DFT (PBEsol) run on Nb₂SrCaO₆ in P4/mmm (remark: doubtful) finished: near-Fermi-level density of states (DOS, window half-width ≈ 0.2 eV) = 0.242 states/eV per atom
DFT-LDA run on ordered Sn₀.₁₂₅Si₀.₃₇₅Ge₀.₅ in R3m, -0.75% equibiaxial strain in (0001) finished: near-Fermi-level density of states (DOS, window half-width ≈ 0.2 eV) = 0.064 states/eV per atom, strain energy per atom = 1.329 meV atom⁻¹, ⟨σ∥⟩ (tension positive) = -1.204 GPa
WC run on CdSnSeTe in R3m finished: near-Fermi-level density of states (DOS, window half-width ≈ 0.2 eV) = 0.159 states/eV per atom, Fermi velocity averaged over the Fermi surface = 4.882 10⁵ m/s
DFT-LDA run on NiLiOS in R3m, at 8 GPa finished: near-Fermi-level density of states (DOS, window half-width ≈ 0.2 eV) = 0.521 states/eV per atom, Fermi velocity averaged over the Fermi surface = 2.963 10⁵ m/s
r²SCAN+SOC run on MoTa in Cmmm finished: near-Fermi-level density of states (DOS, window half-width ≈ 0.2 eV) = 0.736 states/eV per atom
DFT (PBE) run on CoNiAl2 in P4/mmm, -3.6% biaxial strain in the (110) plane, other dimensions held finished: near-Fermi-level density of states (DOS, window half-width ≈ 0.2 eV) = 0.602 states/eV per atom, Fermi velocity averaged over the Fermi surface = 4.061 10⁵ m/s, spin polarization ratio near the Fermi energy = 4.50 %, max. atomic spin moment ms = 0.208 μ_B, strain energy per atom = 36.11 meV atom⁻¹, ⟨σ∥⟩ (tension positive) = -14.12 GPa
LDA (VWN) run on Bi₂CrS₂Te₂, free-standing 2D crystal finished: near-Fermi-level density of states (DOS, window half-width ≈ 0.2 eV) = 0.555 states/eV per atom, spin polarization ratio near the Fermi energy = 99.84 %, max. atomic spin moment ms = 3.545 μ_B
AM05 run on ordered W₀.₅Mo₀.₅N in P3m1 finished: near-Fermi-level density of states (DOS, window half-width ≈ 0.2 eV) = 0.638 states/eV per atom, VRH shear modulus G = 74.22 GPa, Young's modulus (Voigt–Reuss–Hill average) = 205.9 GPa, elastic constant C11 = 370.1 GPa, elastic constant C12 = 209.0 GPa, elastic constant C13 = 257.1 GPa